First-principles data

Task: estimate the r2SCAN+rVV10 result for WVLiO6 (space group R3, no. 146).
Answer: formation energy per atom -2.43 eV/atom

Q: What does r2SCAN give for monoclinic GaAlO3 (space group C2/m)?
A: The calculated density is 4.89 g/cm³, the signed distance to the hull of all other phases (positive above) is 2 meV per atom and the cohesion energy is 5.69 eV/atom.

Q: What does a learned potential, harmonic, on a structure that the potential relaxed and DFT didn't give for OsReTiSb (space group P4/nmm, no. 129) (element: Sb)?
A: The frequency of the softest zone-centre optic mode with a machine-learning interatomic potential (negative when imaginary) is 102 cm-1, the ML-potential frequency of the top Gamma-point phonon excluding the LO shift is 313 cm-1, the lowest vibrational wavenumber among modes that double the unit cell (machine-learned force field, negative when imaginary) is 73 cm-1, the imaginary soft-mode frequency from an ML potential (most negative value, 0 if none) is 0 cm-1, the highest phonon frequency from a machine-learned interatomic potential is 315 cm-1 and the average phonon frequency from a machine-learning interatomic potential is 176 cm-1.

Q: What does r2SCAN give for GaZnLiS2 (space group R3m, no. 160)?
A: The calculated density is 3.70 g/cm³.

Q: What does HSE06 give for GaPH3Cl (space group Cm, no. 8)?
A: The calculated E_gap is 4.21 eV.

Task: estimate the r2SCAN result for NiTa4Ge (space group I422, no. 97).
Answer: Fermi-level density of states 0.47 per eV per atom

Q: What does r2SCAN+D4 give for HgCN2 (space group P21/c, no. 14)?
A: The net spin moment is 0.00 μ_B/atom.

Q: What does r2SCAN give for CuBaSi (space group P213, no. 198)?
A: The calculated E_gap is 0.00 eV.

Q: What does r2SCAN give for LiYF4 (space group I41/a)?
A: The static dielectric constant κ is 7.7.

Task: estimate the Boltzmann equation in PET-MAD, on a structure that the potential relaxed and DFT didn't result for ilmenite-type KSbO3 (temperature: 300).
Answer: ratio of coherences' conductivity κ_C to total lattice thermal conductivity at 300 K (Boltzmann equation, machine-learned force field) 3 %, MLIP-BTE ratio of four-phonon to total scattering for heat-conducting modes at T = 300 K 5 % and phonon MFP at 50% of cumulative κ_L at 300 K from the Boltzmann transport equation with an MLIP 39.1 nm

Measurements on VTlO3 (Pbcm) find a density of 6.09 g/cm³ (290 K).
Q: What does r2SCAN+rVV10 give for VTlO3 (space group Pbcm, no. 57)?
A: The calculated density is 6.25 g/cm³, the signed distance to the hull of all other phases (positive above) is 5 meV per atom and the cohesion energy is 5.28 eV/atom.

Q: What does a learned potential, quasi-harmonic to first order, on a structure that the potential relaxed and DFT didn't give for Re3C (space group P63/mmc)?
A: The MLIP-predicted c-axis CTE at 300 K is 5.5 ppm/K.

Task: estimate the r2SCAN+rVV10, from the optical spectrum result for NbTlS2 (space group P-6m2, no. 187).
Answer: plasma frequency of the conduction electrons 1.95 eV

Q: What does r2SCAN, intrinsic part, bands filled at 300 K give for ReThCN2 (space group P4/mmm, no. 123)?
A: The σ_SH (r2SCAN) is -185 ħ/e S/cm and the σ_SH (r2SCAN, spin ∥ spin current) is 130 ħ/e S/cm.

Q: What does HSE06 give for TaCu2KS4 (space group P2, no. 3)?
A: The calculated min. direct gap is 3.10 eV.

Q: What does r2SCAN give for Na2Sr2Ti4VSi2O16(PO4) (space group C2)?
A: The net spin moment is 0.00 μ_B/atom.

Task: estimate the phonons alone in PBEsol, at 300 K result for PtSrP (space group P-6m2, no. 187).
Answer: electron mean free path λ (300 K) 5.3 nm

Task: estimate the HSE06, of the electrons alone, at long wavelengths result for Mg3H4F2 (space group C2/m).
Answer: birefringence 0.170 and refractive index 1.469

Task: estimate the r2SCAN result for AuCu3-type Sn3Pr.
Answer: elastic shear modulus 21 GPa and modulus of elasticity in tension 56 GPa

Task: estimate the a calculation of effective masses (r2SCAN on HSE06+D3's structure, without spin-orbit coupling) result for Sn2P2Se6 (space group R-3).
Answer: splitting between the spin-up and spin-down valence band maxima 0.00 eV

Q: What does r2SCAN give for NaGe2N3 (space group Cmc21, no. 36)?
A: The mean atomic volume is 12.2 Å3/atom.

Q: What does r2SCAN give for Y4PbGe3O14 (space group R-3m, no. 166)?
A: The splitting between the top two valence bands at the VBM is 0.34 eV, the minimum energy separation to the next conduction band for states near the CBM is 1.80 eV, the closest approach in energy of the top valence band to the next lower band around the VBM is 0.00 eV, the splitting between the spin-up and spin-down conduction band minima is 0.00 eV and the splitting between the spin-up and spin-down valence band maxima is 0.00 eV.

Q: What does r2SCAN+rVV10 give for RaCd2As2 (space group I4/mmm)?
A: The electron DOS mass is 0.38 m_0, the electron effective mass in the lightest direction is 0.21 m_0, the largest principal value of the conduction-band effective mass tensor is 1.03 m_0, the CB to CB+1 separation ΔE at the CBM k-point is 0.61 eV, the hole DOS mass is 0.44 m_0 and the minimum eigenvalue of the hole effective-mass tensor is 0.07 m_0.

Q: What does r2SCAN with independent particles and HSE06's gap give for PdBr2 (space group P21/c, no. 14) (gap: HSE06, wavelength: 589, thickness: 500)?
A: The ε_∞ (IPA) is 8.96.

When LiInTe2 (I-42d) is measured, the band gap is 1.5 eV (tetragonal, direct) and the band gap is 1.46 eV (chalcopyrite).
Q: What does HSE06 give for chalcopyrite LiInTe2 (space group I-42d)?
A: The calculated min. direct gap is 2.31 eV and the calculated E_gap with SO coupling is 2.02 eV.

Task: estimate the r2SCAN result for CsCl-type TlSm (remark: 4f moments left out).
Answer: net spin moment 0.00 μ_B/atom

Q: What does r2SCAN give for LiTlGe (space group F-43m)?
A: The net spin moment is 0.00 μ_B/atom.

Q: What does r2SCAN give for HfNa2F6 (space group C2/c, no. 15)?
A: The formation energy per atom is -3.64 eV/atom.

Q: What does HSE06 give for alpha-PdCl2 (space group Pnnm, no. 58)?
A: The calculated E_gap is 2.33 eV.

Task: estimate the r2SCAN result for PdBiI (space group P213, no. 198).
Answer: net spin moment 0.00 μ_B/atom

Q: What does r2SCAN give for AlRh2Sc (space group Fm-3m, no. 225)?
A: The ρ_ph(300 K) along the best-conducting direction (r2SCAN) is 7.22 uOhm cm, the r2SCAN electrical resistivity anisotropy ratio (max/min) is 1, the electrical resistivity due to phonon scattering at 77 K, calculated with Ziman's formula and the r2SCAN functional is 0.83 uOhm cm, the temperature coefficient of the phonon-limited resistivity at 300 K in r2SCAN is 0.39 % per K, the Drude scattering time τ at 300 K is 87.4 fs and the unscreened plasma frequency ω_p from the r²SCAN functional is 2.79 eV.

Q: What does HSE06 give for CaTiN2 (space group Pmmn)?
A: The calculated min. direct gap is 1.80 eV.